Simulation summary

Task: estimate the r2SCAN+rVV10 result for AsSeS (space group C2/m).
Answer: magnetic moment per atom 0.00 μB per atom

Task: estimate the r2SCANh result for Bi6MoO12 (space group P2_1) (remark: without LO-TO splitting).
Answer: highest Γ-point phonon frequency 923 cm-1

Task: estimate the r²SCAN result for La2CuAu2 (space group C2/m).
Answer: modulus of rigidity (G) 13 GPa and elastic modulus 37 GPa

Task: estimate the r²SCAN result for Ir2AgGa (space group P4/mmm).
Answer: E_f 0.05 eV/atom

Q: What does r²SCAN give for Mg2VO3 (space group P-3m1)?
A: The bulk modulus is 174 GPa.

Q: What does the bands' velocities (r2SCAN, with PBEsol's spin-orbit correction) give for Sc4AsTe3 (space group Cmmm)?
A: The ħω_p (r²SCAN) is 2.94 eV.

Q: What does r2SCAN0 give for alpha-HfF4?
A: The E_f is -4.20 eV/atom.
As measured, HfF4 (monoclinic, C2/c) has a formation enthalpy of -461.4 kcal/mol (298 K).

Task: estimate the r2SCAN+rVV10 result for ordered Mg0.5Zn0.5S (space group P-4m2).
Answer: r2SCAN Boltzmann-transport lattice thermal conductivity κl along the best-conducting direction at 300 K 19.18 W/(m·K)

Task: estimate the r²SCAN result for CuPdSbS3 (space group P2_12_12_1).
Answer: mass density 5.35 g cm⁻³, E_compound − E_competing phases -26 meV per atom and E_coh 3.64 eV/atom

Q: What does r2SCAN+rVV10 give for Ba3Rh2In2 (space group Pbcm)?
A: The volume per atom is 29.7 Å³/atom.

Task: estimate the r²SCAN result for PbGeO3 (space group R-3).
Answer: mass density 6.35 g cm⁻³, E_compound − E_competing phases -20 meV per atom and E_coh 4.69 eV/atom
Experimentally, PbGeO3 (phase not stated) has a density of 6.54 g/cm³ (single crystal).

Task: estimate the r2SCAN+rVV10 result for Rb2TiTeS2 (space group Cmcm).
Answer: magnetic moment per atom 0.00 μB per atom